PBE run on VCrO3 (space group R32, rhombohedral) (remark: not the ground state) finished: heat of formation = -2.06 eV atom⁻¹
PBE run on Au3Bi2 (space group P-3m1, trigonal) (remark: doubtful) finished: lattice constant a = 4.572 Å, unit-cell parameter c = 6.949 Å
PBE run on Ba2MgB6O12 (space group R-3, rhombohedral) finished: calculated smallest valence-to-conduction band gap at the same k-point = 5.511 eV
PBEsol run on Sn4BNS2 (space group P-3m1, trigonal) finished: heat of formation = 0.13 eV atom⁻¹